DFT results

Q: What does DFT-PBEsol give for Ti4C3 (R-3m)?
A: The density of states within about 0.2 eV of the Fermi level is 0.747 states/eV per atom.

As measured, YNbO4 (M fergusonite (monoclinic), C2/c) has a highest zone-centre phonon of 832 cm⁻¹ (Raman-active modes only, Raman spectroscopy).
Task: estimate the DFT-PBEsol result for yttrium orthoniobate (P-4m2) (remark: without LO-TO splitting).
Answer: highest zone-center phonon frequency 647 cm-1

Task: estimate the optB86b-vdW result for Sn2Au3Ni3 (P-6m2) (remark: doubtful: it includes the strain energy of another functional's geometry).
Answer: formation energy -0.02 eV/atom

Q: What does DFT-PBEsol give for rhombohedral LaAlO3 (R-3c) (+3% uniaxial strain along [0001], other dimensions held)?
A: The mean distance to the nearest neighbour is 2.030 Å, the shortest distance from La to its first shell of neighbours is 2.476 Å and the longest distance from La to its first shell of neighbours is 2.876 Å.